Calculated properties

Compound; Space group; Functional; Formation energy from the elements [eV atom⁻¹]
Ni5Ag3In4; P3m1; r²SCAN; 0.04